The reaction MoO2Cl2 → MoO2Cl* + Cl* at a full inhibitor layer of acetylacetone (enol) (bound by Hacac → C5H7O2* + ½ H2; 3.4 per nm²), less one molecule per cell, on bare TiN(100) (1.78 nm² cell) was studied in r2SCAN+rVV10 (remark: its electronic state is in doubt), where its QTAIM charge of the reacting Ti atom at the transition state equals 1.75 e, its QTAIM charge of the reacting Mo atom at the transition state equals 1.67 e and its QTAIM charge of the reacting Cl atom at the transition state equals -0.66 e.